amorphous InGaZnO4 of low density (4.75 g/cm³), O atom (neighbours Ga at 1.77 Å (which has 4 O), Zn at 2.03 Å (4 O), In at 2.14 Å (5 O)), defect-free, quenched sample 3; r2SCAN ΔSCF (remark: not checked against measurements; a learned potential made the glass); core-level O 1s binding-energy shift (relative to its element's mean in the defect-free film): -0.08 eV